Simulation summary

GaAs(001)-β2(2×4), clean, neutral O atom on As's site, 2.55 nm² surface cell | r²SCAN+rVV10 (remark: this method missed its lab check; includes a rearrangement of the surface; the dopant has lost some of that site's bonds) | segregation energy from the seventh atomic layer to the top atomic layer, negative if favourable -0.49 eV | segregation energy from the seventh atomic layer to the third atomic layer (a fourfold site) (negative if favourable) -0.54 eV | segregation energy from the seventh atomic layer to the third atomic layer (a threefold site next to one anion) (negative if favourable) -1.25 eV | segregation energy L7 → L5 (negative = favourable) -0.31 eV
clean InAs(001)-β2(2×4), neutral Sb atom on As's site, 2.96 nm² cell | RPBE//r²SCAN+rVV10 (remark: r2SCAN+rVV10 missed its lab check) | segregation energy from the seventh atomic layer to the top atomic layer, negative if favourable -0.40 eV | segregation energy from the seventh atomic layer to the third atomic layer (a fourfold site) (negative if favourable) -0.26 eV | segregation energy from the seventh atomic layer to the third atomic layer (a threefold site next to one anion) (negative if favourable) -0.38 eV | segregation energy L7 → L5 (negative = favourable) -0.11 eV